Calculated properties

Calculations on N_O with an additional F near the a-SiO₂/a-InGaZnO₄ interface, model 2 (3.5 Å deep in a-InGaZnO₄, measured from interface 1) with HSE06 (remark: one site in one model; includes a wider rearrangement of the stack; not checked against measurements) yield an energy to release F to an interstitial site 7.0 Å into amorphous InGaZnO₄, Fermi level at the CBM of amorphous InGaZnO₄ of -0.07 eV.